Simulation summary

1. Cd2 Hg1 Mg1 S4 [No. 121]: the RPA on the bulk modulus (on r2SCAN's orbitals) bulk modulus by the RPA 62.8 GPa
2. zinc(II) sulfate (ZnSO4) [No. 216]: the RPA on the bulk modulus (on r2SCAN's orbitals) bulk modulus by the RPA 76.1 GPa